compound	system	method	remark	transition-state energy referenced to the vapor-phase reactant [eV]
*Si2H6 → *SiH3SiH2 + *H on Mo(110) predosed with iodine to 6.2 atoms nm⁻²	in-plane cell area 1.12 nm²	rev-vdW-DF2	this method missed its lab check on clean surfaces' barriers; any barrier to entering the layer is left out; the saddle is mainly another motion than the bond's breaking; a reactant or product has no intact minimum	-0.24
elementary step CH3OH* ⟶ CH3O* + H* on a Ru(0001) surface precovered with 2,4-dimethylpentadienyl (C7H11) at 1.3 nm⁻²	1.59 nm² cell, dmpd: 2,4-dimethylpentadienyl	RPBE//rev-vdW-DF2	any barrier to entering the layer is left out	0.69